{"compound": "BaYAgS3", "space_group": "C2/m", "method": "DFT (r2SCAN)", "volume [Å³/atom]": 24.8}